Simulation summary

transition-state theory on rev-vdW-DF2//r2SCAN+rVV10 run on amorphous SiO2 surface bearing 4.1 OH groups per nm², reaction O-[C3H9Si]* + Ru(EtCp)(NC4H4) → O-Ru(NC4H4)* + [C3H9Si]EtCp (Ru(EtCp)(NC4H4) = (ethylcyclopentadienyl)(pyrrolyl)ruthenium) at a full inhibitor layer of (dimethylamino)trimethylsilane (bound by SiMe3(NMe2) + H* → SiC3H9* + C2H7N; 2.8 per nm²), at a gas pressure of 10 Pa, in a 1.45 nm² simulation cell (remark: not checked against measurements; from a constrained structure, not a true saddle; one patch of a glass that a learned potential made; the final products' energy is unknown; the slab has a lower form; with estimated vibrations) finished: log10 of the net rate per site in s⁻¹, ignoring competing reactions (150 °C) = -50.4, log10 of the net rate per site in s⁻¹, ignoring competing reactions (250 °C) = -41.2, log10 of the net rate per site in s⁻¹, ignoring competing reactions (350 °C) = -34.9
transition-state theory on r2SCAN+rVV10 run on amorphous HfO2 surface bearing 6.7 OH groups per nm², reaction C8H18O3P* + H2O → OctPO3H2 + OH* at a full inhibitor layer of octylphosphonic acid (bound by OctPO3H2 + OH* → PC8H17O3* + H* + H2O; 5.0 per nm²), at a gas pressure of 10 Pa, in a 1.19 nm² simulation cell (remark: this method missed its lab check on layers' densities and losses; one patch of a glass that a learned potential made; other bonds change too; with estimated vibrations) finished: Arrhenius activation energy of desorption of the gaseous product (250 °C) = 1.31 eV, log10 of the prefactor of desorption of the gaseous product in s⁻¹ (250 °C) = 22.3, log10 of the rate constant of desorption of the gaseous product in s⁻¹ (250 °C) = 9.7
RPBE//r2SCAN+rVV10 run on clean TiN (100) facet, H2 adsorbed on a full inhibitor layer of benzotriazole (bound by benzotriazole → C6H4N3* + ½ H2; 5.0 per nm²), cell footprint 1.78 nm² (remark: r2SCAN+rVV10 missed its lab check on layers' densities and losses) finished: molecular adsorption energy (negative if bound) = 0.24 eV
rev-vdW-DF2//r2SCAN+rVV10 run on (110)-oriented W with a (2×1) superstructure of O in threefold hollows (one O per two surface W atoms), reaction MoCl5 → MoCl4* + Cl* at a full inhibitor layer of (dimethylamino)trimethylsilane (bound by SiMe3(NMe2) → SiC3H9* + C2H6N*; 1.2 per nm²), less one molecule per cell,, cell footprint 1.70 nm² (remark: not checked against measurements; other bonds change too) finished: reaction energy (from the separated reactants to the adsorbed products) = -3.68 eV